DFT results

crystal & symmetry & case & functional & remark & result \\
\hline
free-standing HfO2 slab (parent phase: non-polar orthorhombic Pbcn, orientation: (010), cation layers: 8) & - & indices based on a 4.9 × 5.7 × 5.2 Å unit cell, bare surfaces & one-shot HSE06 on r2SCAN+rVV10 orbitals and geometries & not checked against measurements; the k-mesh can miss a band edge & electron affinity E_vac − E_C (bulk E_C, avg. of both faces) 1.96 eV \\
hydroxylated α-cristobalite SiO2(101) (single silanols, 4.9 OH/nm²) & - & band of the symmetric Si-H stretch of SiH2 bonded to I and O (one mode per cell) at the reacting site after the step O-H* + SiH2I2 → O-SiH2I* + HI, lateral cell size 1.6 nm² & r2SCAN+rVV10 & such values missed their lab check in r2SCAN+rVV10; the product may have lower forms & ω_harm 2265 cm^-1; fundamental frequency in the Morse oscillator model 2187 cm^-1; harmonic wavenumber ν̃ of the deuterated analogue (D instead of H) 1619 cm^-1 \\
reaction [Ga(H2O)6]³⁺ + C3H3NS ⇌ [Ga(C3H3NS)(H2O)5]³⁺ + H2O in aqueous solution & - & ligand, in any protonation state: thiazole & ωB97M-V/SMD//B3LYP-D4 with 12 explicit outer waters plus a DLPNO-CCSD(T) correction found without them & the same calculation in ωB97M-V/SMD missed its lab check; the method's mean absolute error on like measurements is 2.3 log units & log10 of the complex formation constant at 25 °C 6.0 \\
the reaction TiI* + H* → Ti* + HI* on Al-terminated γ-TiAl(110) & - & - & optB88-vdW//rev-vdW-DF2 & this method puts whole depositions too far uphill & reaction energy relative to isolated adsorbed species, without coadsorbate interactions 2.59 eV \\
Σ13 (001) twist grain boundary in fcc Rh & - & - & DFT (r2SCAN) & not checked against measurements & work of separation of the interface 4.11 J m-2 \\
adsorbed BCl3 on an isolated S-deficient MoS2 monolayer, one out of every 16 upper-face S atoms being absent & - & molecular adsorption, coverage 0.72 nm⁻² & r2SCAN+rVV10 & - & E_def,surf 0.00 eV; adsorbate distortion energy 0.00 eV; interaction energy between the deformed adsorbate and the deformed surface -0.40 eV; non-local dispersion part of the adsorption energy -0.28 eV; zero-point vibrational energy difference upon adsorption 0.01 eV; highest adsorbate harmonic frequency 943 cm^-1 \\
vapor-phase oxidative addition (OA) step Ni(CO)3 + CH3CH2I → Ni(C2H5)I(CO)3 & - & - & PBE0-D3(BJ)//ωB97X-D3(BJ) & the same calculation in ωB97M-V missed its lab check on transition metals' reaction enthalpies; the path may end in a higher isomer of the product & Δ_rH(298 K) -6.9 kJ/mol \\
amorphous form of InGaZnO4 & - & O atom (bonded to 1 In, 2 Ga and 1 Zn; 3.49 Å from the defect) at interstitial H (charge +1; as a hydroxyl; nearest metals In at 2.4 Å, In at 2.6 Å, Ga at 2.9 Å, In at 3.0 Å and Ga at 3.1 Å) & LAK on r2SCAN geometries & such values missed their lab check; a learned potential made the glass & electric quadrupole coupling constant C_Q of the O-17 nucleus 2.98 MHz \\
zinc-blende AlAs & - & S-on-As substitution, charge state +1 & PBEsol (partly with r2SCAN force constants) + T-matrix & not checked against measurements; the defect's scattering is probably a little low; a weak resonance can come from the cell's size & resonance frequency for phonon scattering 4.1 THz \\
isolated neutral Ti–Hf atom pair & - & lowest electronic state found, unrestricted calculation & scalar-relativistic r2SCAN & spin-contaminated, so the true ground state's may differ & net unpaired electron count at an internuclear distance of 1.3 Å 0.00; net unpaired electron count at an internuclear distance of 1.4 Å 0.00; net unpaired electron count at an internuclear distance of 1.5 Å 0.00; net unpaired electron count at an internuclear distance of 1.6 Å 0.00 \\
polar orthorhombic (Pca21) HfO2 with Bi on 12.5% of the cation sites and compensating vacancies on 3.12% of the O sites & - & stress-free, one quasi-random Hf28Bi4O62 cell, single domain, axis 1 the long one and 3 along the polarization as counted from fluorite & DFT (PBEsol) & not checked against measurements & piezoelectric tensor element e33 -1.41 C/m2; piezoelectric tensor element e31 -1.79 C/m2; piezoelectric tensor element e32 -1.56 C/m2; piezoelectric tensor element e15 -0.46 C/m2; piezoelectric tensor element e24 0.61 C/m2 \\
bare (110)-oriented tungsten surface & - & surface W atom (bonded to 10 W, and to O of the adsorbate; 0.1 Å above the adsorbate-free surface's top heavy atom; one of 2 alike) beside intact adsorbed acetylacetone (enol), areal coverage of 0.88 per square nanometer & RPBE ΔSCF on r2SCAN+rVV10 geometries & its lab check passed, but had no case like this & W 4f7/2 BE (vs. E_F, one-point calibration to experiment) 31.41 eV; W 4f7/2 core-level shift with respect to the substrate line 0.01 eV \\
a-Si3N4 with an areal density of 4.3 per nm² for NH2 and 4.3 per nm² for NH & - & reaction [C5H7O2]* + Mo(PhEt)2 → [C5H7O2]Mo(PhEt)* + PhEt (Mo(PhEt)2 = bis(ethylbenzene)molybdenum) at a full inhibitor layer of acetylacetone (enol) (bound by Hacac + NH2* → C5H7O2* + NH3; 3.4 per nm²), lateral cell area: 1.16 nm² & r2SCAN+rVV10 & not checked against measurements; its edge-sharing tetrahedra may be unusually reactive; one patch of a glass that a learned potential made; the slab has a lower form & overall reaction energy, separated reactants to separated products 1.34 eV \\
amorphous Al2O3 with 7.2×10¹⁴ OH/cm² & - & reaction [C5H7O2]* + Mo(C6H6)2 → [C5H7O2]Mo(C6H6)* + C6H6 at a full inhibitor layer of acetylacetone (enol) (bound by Hacac + OH* → C5H7O2* + H2O; 3.6 per nm²), less one molecule per cell,, 1.11 nm² supercell, gas pressure 10 Pa & transition-state theory on HSE06-D3(BJ)//r2SCAN+rVV10 & not checked against measurements; a lower path may exist; a structure isn't fully relaxed; an unconfirmed saddle; one patch of a glass that a learned potential made; the slab has a lower form; with estimated vibrations & log10(r_net / s⁻¹) per site at 150 °C, competing reactions neglected -23.6; log10(r_net / s⁻¹) per site at 250 °C, competing reactions neglected -18.9; log10(r_net / s⁻¹) per site at 350 °C, competing reactions neglected -15.7 \\
theta-CuAl2 & I4/mcm & S-on-Cu substitution & DFT (r2SCAN) & not checked against measurements & lowest eigenvalue of the elastic dipole tensor (positive for lattice expansion) 3.7 eV; middle principal value of the elastic dipole tensor P_ij (positive = expands the crystal) 7.5 eV; highest principal component of the elastic dipole tensor, P_max (positive for expansion of the host) 9.2 eV \\
gas-phase reaction Al(CH3CH(CH2)CH3)2Cp → Al(CH3CH(CH2)CH3)2 + Cp & - & - & a collision-limit estimate on CCSD(T)//PBE0-D3(BJ) with Lindemann falloff & not checked against measurements & common logarithm of an upper bound to k in s⁻¹ at 300 °C, N2 bath gas at 100 Pa -10.4 \\
gas-phase reaction HfCl4 + Si(OSiH3)3 → HfCl3 + SiCl(OSiH3)3 & - & second reactant: a molecular model of an E′ centre, which is a threefold Si with an unpaired electron; surface modeled: silica & r2SCAN-D4//ωB97X-D3(BJ) & not checked against measurements; the saddle lies below the separated products; another of the model's groups binds in the highest saddle, which may lie too low; strong spin-orbit coupling is left out & activation enthalpy at 298 K relative to the separated reactants on the doublet surface -20.3 kJ/mol \\
bare CoSi2(111), ending in a Si-Co-Si trilayer & - & S atom (in OS; bonded to O, and to Co and Si of the surface) of reacted SOCl2 (split into OS (on Co and Si) and 2 × Cl (on Co and Si)), coverage 0.91 per nm² & r2SCAN ΔSCF on r2SCAN+rVV10 geometries & its lab check passed, but had no case like this; other products may be lower & S 2p3/2 BE (vs. E_F, one-point calibration to experiment) 163.00 eV \\
bare Ru(0001) & - & reaction Hhfac → C5HF6O2* + H* (by C-H scission; Hhfac = hexafluoroacetylacetone (enol)), 1.01 nm² cell & r2SCAN+rVV10 & - & QTAIM charge of the reacting C atom at the transition state -0.27 e; QTAIM charge of the reacting H atom at the transition state -0.02 e \\
Si dangling bond with two Si and one O back bonds near the Si(001)/Al2O3 interface & - & interface 1 (Al2O3 on the upper Si(001) face), 0.6 Å into the Si & DFT (r2SCAN) & one site in one model; shallow levels aren't counted & stable defect charge at E_F − E_V = 0, with E_V that of Si 1 e; stable charge state with the Fermi level at the conduction band minimum of Si -1 e \\
the reaction CH3CN* + O* → CH2CN* + OH* on Mo(110) & - & - & harmonic transition-state theory on r2SCAN+rVV10//rev-vdW-DF2 & the same calculation in rev-vdW-DF2 missed its lab check on barriers & lg(k_f/s⁻¹) at 200 °C, site-normalised, unit coverages -6.3; lg(k_f/s⁻¹) at 300 °C, site-normalised, unit coverages -3.0; lg(k_f/s⁻¹) at 400 °C, site-normalised, unit coverages -0.6; log10 k_b (s⁻¹ per site, unit coverages) at 300 °C 8.9 \\
wurtzite AlN & P63mc & Ni on Al's site, net spin 2 μB at charge -1 and 1 μB at charge -2 & hybrid DFT (HSE06) & such energies were too low in their lab check & vertical luminescence energy for conduction-band electron capture, initial defect charge -1 0.20 eV; E_opt (vertical), electron photoionization to the conduction band from charge -2 1.54 eV; vertical emission energy for radiative hole capture at charge state -2 4.06 eV; vertical optical ionization energy, hole to the valence band, initial charge state -1 5.39 eV \\
the aqueous cleavage of the Si-N bond of Si(NHSiH3)(NH2)2-NH2 (a cluster model of silicon nitride) by HF & - & 3 further explicit waters, etchant at 1 mol/L, associative path & r2SCAN-D4/SMD//B3LYP-D4 & this method missed its lab check & Gibbs free energy of association of the separated reactants into the reactant complex at 25 °C -5.4 kJ/mol; first transition-state free energy referenced to the reactants at infinite separation (silicon–fluorine bond formation, 25 °C) 6.1 kJ/mol; G(adduct intermediate) − G(separated reactants) at 25 °C -52.4 kJ/mol; G_rel(TS2) at 25 °C (Si–N bond rupture, isolated reactants = 0) -32.6 kJ/mol; ΔG of the product complex vs. separated reactants (25 °C) -102.2 kJ/mol \\
polar Pca2₁ Hf0.5Zr0.5O2 with cation-site fractions of 6.25% In and 6.25% Ta & - & zero stress, single Hf14Zr14In2Ta2O64 SQS, homogeneous polarization switching via the tetragonal phase & HSE06 on r2SCAN+rVV10 geometries & - & calculated VBM–CBM gap (at the transition state) 5.45 eV \\